| compound | symmetry | system | theory | remark | result |
|---|---|---|---|---|---|
| As3Fe2IrLi3 | Pmmn | - | r2SCAN | - | bulk modulus 64 GPa |
| CoNi2Cu2 | R-3m | - | r2SCAN | the magnetic order is undecided | magnetic moment 0.65 μB per atom |
| Cu2ScAlO4 | C2/c | - | r2SCAN | - | magnetic moment 0.00 μB per atom |
| Ta3WZr2 | R-3m | - | r2SCAN | - | shear modulus 45 GPa; Young's modulus 124 GPa |
| AlB4Y | Cmmm | (1 3 1) surface | r2SCAN | - | work function 4.00 eV |
| GeRuTi4 | P-3m1 | - | r2SCAN | the magnetic order is undecided | largest atomic moment 0.99 μB; magnetisation 0.00 T; size of the spin polarisation at Fermi level 0.00 %; lead of parallel spins over the best other order -2 meV per magnetic atom |
| Bi5Ga3 | P21/m | - | r2SCAN+rVV10 | - | density 8.95 g/cm³; energy above competing phases 63 meV/atom; cohesive energy 2.67 eV/atom; states at Fermi level 0.26 per eV per atom |
| Ga7Ge2 | P2/m | - | r2SCAN | - | calculated band gap 0.00 eV |